Simulation summary

[PET-OMat-S (machine-learned potential)] MgSc₂Ge₂(100) slab in P4/mbm, tetragonal, 13.9 Å thin film: surface energy = 1.30 J/m2